Crystal; Case; Theory; Remark; Result
polar orthorhombic (Pca21) Hf0.5Zr0.5O2 with Al on 6.25% of the cation sites and compensating vacancies on 1.56% of the O sites; (111) film at -1% biaxial strain, one quasi-random Hf15Zr15Al2O63 cell, single domain, axis 1 the long one and 3 along the polarization as counted from fluorite; LDA; not checked against measurements; "C11 388 GPa; C22 410 GPa; C33 406 GPa; C23 144 GPa; C13 133 GPa; C12 160 GPa"
polar orthorhombic (Pca21) ZrO2 with Sc on 6.25% of the cation sites and compensating vacancies on 1.56% of the O sites; (001) film at -3% biaxial strain, one quasi-random Zr30Sc2O63 cell, single domain, axis 1 the long one and 3 along the polarization as counted from fluorite; r2SCAN+rVV10; not checked against measurements; "C11 447 GPa; C22 383 GPa; C33 423 GPa; C23 161 GPa; C13 144 GPa; C12 220 GPa"
Mg-substituted polar orthorhombic Hf₀.₅Zr₀.₅O₂ with Mg on 3.12% of cation sites and 1.56% of the O sites vacant to compensate it; (111) film at -1% biaxial strain, one quasi-random Zr16Hf15MgO63 cell, single domain, axis 1 the long one and 3 along the polarization as counted from fluorite; GGA-PBEsol; not checked against measurements; "C11 383 GPa; C22 383 GPa; C33 377 GPa; C23 131 GPa; C13 124 GPa; C12 155 GPa"
Al₀.₆₇Sc₀.₃₃N (wurtzite), Si content 6.25% of cation sites, compensating cation vacancies 2.08% of cation sites; stress-free, one quasi-random Al28Sc16Si3N48 cell, single domain; r²SCAN; not checked against measurements; "C11 303 GPa; C12 140 GPa; C13 122 GPa; C33 207 GPa; C44 93 GPa"